Computed values

HSE gives MgCd3SeTe2S [Pm] a mean distance from Te to its 4 nearest neighbours of 2.786 Å and a mean distance from S to its 4 nearest neighbours of 2.591 Å.

HSE gives CdZn3TeSSe2 [Amm2] a mean distance from Te to its 4 nearest neighbours of 2.658 Å.

r²SCAN gives Mg3Zn3S2Te2Se2 [Cm] a mean distance from Te to its 4 nearest neighbours of 2.674 Å and a mean distance from Se to its 4 nearest neighbours of 2.558 Å.

HSE gives Cs2Na2PoTe [Imma] a mean distance from Te to its 4 nearest neighbours of 3.178 Å.

r²SCAN gives CdHg2ZnTe2S2 [Cm] a mean distance from Te to its 4 nearest neighbours of 2.766 Å and a mean distance from S to its 4 nearest neighbours of 2.548 Å.

r²SCAN predicts that Zn3Te2O [Cmc2_1] has a mean distance from Te to its 4 nearest neighbours of 2.659 Å.

r2SCAN+D3(BJ) gives Li2TeSeO6F2 [Cm] a mean distance from Te to its 4 nearest neighbours of 1.814 Å.

r²SCAN gives MgZn5Te2Se4 [Cm] a mean distance from Te to its 4 nearest neighbours of 2.660 Å.

HSE predicts that LiCuIn2Te3Se [Cm] has a mean distance from Te to its 4 nearest neighbours of 2.739 Å and a mean distance from Se to its 4 nearest neighbours of 2.567 Å.

r²SCAN predicts that MgCd4Te3S2 [Cm] has a mean distance from Te to its 4 nearest neighbours of 2.812 Å and a mean distance from S to its 4 nearest neighbours of 2.568 Å.

HSE predicts that HgZn3SeTe2S [Pm] has a mean distance from Te to its 4 nearest neighbours of 2.700 Å and a mean distance from S to its 4 nearest neighbours of 2.452 Å.

r²SCAN predicts that Cd4Hg2S3Te2Se [Cm] has a mean distance from Te to its 4 nearest neighbours of 2.796 Å and a mean distance from Se to its 4 nearest neighbours of 2.680 Å.

r²SCAN gives Be2Zn2TeS3 [Pm] a mean distance from Te to its 4 nearest neighbours of 2.447 Å and a mean distance from S to its 4 nearest neighbours of 2.265 Å.

r²SCAN predicts that Ag2LiAsTeSe3 [P1] has a mean distance from Te to its 4 nearest neighbours of 2.718 Å.

r²SCAN predicts that Sn2Bi2Te5 [Cm] has a mean distance from Te to its 4 nearest neighbours of 3.132 Å.